Crystal  Case  Functional  Internuclear distance of the aluminum-nitrogen bond [Å]  Al(adsorbate)-Ru(surface) bond distance [Å]  Height h above the top non-H atom of the adsorbate-free slab [Å]
adsorbate-free Ru(0001)  Al atom (bonded to 3 N, and to 3 Ru of the surface) of intact adsorbed Al(NMe2)3, surface concentration Γ = 0.99 nm⁻²  r²SCAN+rVV10  1.90  2.57  2.1